Crystal, Symmetry, Method, Calculated density [g/cc], Decomposition energy (negative if stable) [meV atom⁻¹], Atomization energy per atom [eV per atom], Fermi-level density of states [per eV per atom]
CsSc3Ir2Sn, I4/mmm, DFT-r2SCAN, 5.98, 105, 5.08, 0.37